Computed values

* CH3CHC* → CH2CHC* + H* on the Al-terminated Ni2Al3(10-11) surface: r2SCAN+rVV10//rev-vdW-DF2 (remark: not checked against measurements) ΔrE for separately adsorbed species 0.03 eV
* elementary step CH3NH2* → CH2NH2* + H* on the Al/Cu-terminated θ-CuAl2(101) surface: r2SCAN+rVV10//rev-vdW-DF2 (remark: not checked against measurements) ΔrE for separately adsorbed species 0.22 eV
* SiCl3CH2CHCH2* → SiCl2CH2CHCH2* + Cl* on the Ni/Si-terminated NiSi(010) surface (lattice parameters b < a < c): RPBE//rev-vdW-DF2 (remark: not checked against measurements) ΔrE for separately adsorbed species -0.73 eV
* reaction Rh(MeCp)(chd)* → Rh(cyclo[CH2CHCHCHCHCH])(MeCp)* + H* on Rh(100), chd: 1,3-cyclohexadiene: r2SCAN+rVV10//rev-vdW-DF2 (remark: this method puts whole depositions too far uphill; an adsorbed state has a lower form, perhaps behind a barrier; a bond is so stretched that an adsorbate may be little more than its pieces) ΔrE for separately adsorbed species -3.41 eV
* fluorinated α-Al2O3(0001), with 10.2 F per nm², ligand transfer F* + BCl3 → Cl* + BFCl2, which hands Cl to a top Al atom (originally bonded to 2 O and 2 F; already with 2 Cl in place of as many F), 1.37 nm² cell: ωB97M-V//r2SCAN+rVV10 (remark: not checked against measurements; the ligand ends on another atom; the starting surface has a lower form) E_rxn, isolated reactants to isolated products -0.45 eV
* amorphous Si3N4 surface bearing 4.3 fluorine atoms and 4.3 NH groups per square nanometer, etch step (*N)3SiF + FNO(g) → (*N)2SiF2 + *N(NO) (FNO breaking the Si-N back bond), at the Si that starts bonded to F at 1.58, N at 1.73, N at 1.77 and N at 1.80 Å, whose 1.77 Å bond breaks, 1.16 nm² cell: r2SCAN+rVV10 (remark: not checked against measurements; its edge-sharing tetrahedra may be unusually reactive; one patch of a glass that a learned potential made; one site of one small amorphous model; the surface is metastable, as it has a lower form) reaction energy ΔEr (product relative to isolated reactants) -1.29 eV
* N2H4(ads) → NH2NH(ads) + H(ads) on Ir(211) at a CH2CHCH2 precoverage of 1.8 nm⁻², 1.09 nm² cell: optB88-vdW//rev-vdW-DF2 (remark: not checked against measurements) ΔrE for separately adsorbed species -0.71 eV
* otherwise clean (10-10)-oriented GaN surface, reaction H2O(g) + H* → OH* + H2(g) (exchange with a surface group; the molecule's H atom bonds to the surface group's H atom, and the rest of the molecule stays on the surface) at a surface Ga atom, 1.32 nm² cell: RPBE//r2SCAN+rVV10 (remark: not checked against measurements) energy of reaction between isolated reactants and isolated products -0.34 eV
* CH3CH2OH* → CH3CH2O* + H* on Mo(110) precovered with 10.7 O/nm², 1.12 nm² cell: optB88-vdW//rev-vdW-DF2 (remark: not checked against measurements; the layer rearranges into a lower form than its reference; the layer has a lower arrangement that the search missed) ΔrE for separately adsorbed species -1.16 eV
* the reaction CH3CH(CH3)O* → CH3C(CH3)O* + H* on Pt(111): rev-vdW-DF2 (remark: not checked against measurements) ΔrE for separately adsorbed species -0.49 eV
* otherwise clean Si0.5Ge0.5(001)-(2×1) coherently strained to Si (−2.0% strain), reaction GaCH3* → Ga* + CH3* (decomposition of an adsorbed fragment; the group's CH3 moves to a surface Ge atom that is bonded to its site) bridging neighbouring atoms of two dimers in one row (Si and Si), 2.36 nm² cell: RPBE//r2SCAN+rVV10 (remark: not checked against measurements; one random arrangement of the alloy; the reference surface relaxed to a lower form) ΔrE -0.43 eV
* otherwise H-terminated diamond (110) surface, reaction Cl* + H* → HCl(g) (recombinative desorption) at two bonded surface atoms (C-Cl and C-H), 1.07 nm² cell: ωB97M-V//r2SCAN+rVV10 (remark: not checked against measurements) reaction energy ΔEr to the isolated products 2.71 eV, E_rxn, adsorbed final state, no desorption 2.51 eV, desorption energy of the gaseous product 0.20 eV